Simulation summary

formula, symmetry, system, functional, energy measured from that of the C222 ordering with an unlike-pair fraction of 100% [meV atom⁻¹]
HfZr2TiO8 (hafnium zirconium titanium oxide), P2, "P2 ordering, 75% unlike pairs", SevenNet-0+D3(BJ) (machine-learned potential), 0.275